When AlPtS2 (R-3m, rhombohedral) is calculated with AM05, the enthalpy of formation is -0.46 eV atom⁻¹. We ran OFR2 on PtTiCu2 (Cmmm, orthorhombic) and found that its enthalpy of formation is -0.21 eV atom⁻¹. When Y2SiAlC (P4/mmm, tetragonal) is calculated with r2SCAN, the enthalpy of formation is -0.52 eV atom⁻¹. When HfSnO4 (Cmmm) is calculated with LDA (remark: doubtful: it includes the strain energy of another functional's geometry), the enthalpy of formation is -2.92 eV atom⁻¹. We ran MACE-MPA-0+D3(BJ) (machine-learned potential) on LaNbO4 (I41/amd, tetragonal) and found that its enthalpy of formation is -3.22 eV atom⁻¹. We ran LDA on SrTa2O6 (P-31m, trigonal) and found that its enthalpy of formation is -3.34 eV atom⁻¹. When CsRbLi2Hg2Te4 (Cmm2) is calculated with vdW-DF3-opt2, the enthalpy of formation is -0.73 eV atom⁻¹. When BAl3P3Sb (Amm2) is calculated with vdW-DF-cx, the enthalpy of formation is -0.30 eV atom⁻¹. We ran HSE06 on Hf6ZnAg5 (Cmm2, orthorhombic) and found that its enthalpy of formation is -0.11 eV atom⁻¹. When Ga4AlAs5 (Imm2) is calculated with r2SCAN, the enthalpy of formation is -0.49 eV atom⁻¹. When NbNi2 (Fd-3m, cubic) is calculated with OFR2, the enthalpy of formation is -0.20 eV atom⁻¹. When ScAuO2 (P63/mmc, hexagonal) is calculated with r2SCAN+D3(BJ)-ATM, the enthalpy of formation is -2.45 eV atom⁻¹. We ran r2SCAN+rVV10 on PtGaGe (F-43m, cubic) and found that its enthalpy of formation is -0.48 eV atom⁻¹. We ran r2SCAN-L on ZrMoN (P4/nmm, tetragonal) and found that its enthalpy of formation is -1.24 eV atom⁻¹. We ran LDA on Hf3TiC4 (Pmmm, orthorhombic) and found that its enthalpy of formation is -0.95 eV atom⁻¹. When In6P2As3Sb (P3m1, trigonal) is calculated with r2SCAN, the enthalpy of formation is -0.33 eV atom⁻¹.